| crystal | space group | functional | result |
|---|---|---|---|
| Y3Sc2Rh3 | Cmcm, No. 63 | r2SCAN | average net Bader charge per Y atom 1.51 e; average net Bader charge per Sc atom 1.35 e; average net Bader charge per Rh atom -2.41 e |
| TiMn12 | P-4m2, No. 115 | r2SCAN | average net Bader charge per Ti atom 1.20 e; average net Bader charge per Mn atom -0.10 e |
| CaMgPd2 | P4/mmm, No. 123 | r2SCAN | average net Bader charge per Ca atom 1.30 e; average net Bader charge per Mg atom 1.55 e; average net Bader charge per Pd atom -1.42 e |
| KAgCd2Br6 | C2/c, No. 15 | r2SCAN+rVV10 | average net Bader charge per K atom 0.84 e; average net Bader charge per Ag atom 0.50 e; average net Bader charge per Cd atom 1.04 e; average net Bader charge per Br atom -0.57 e |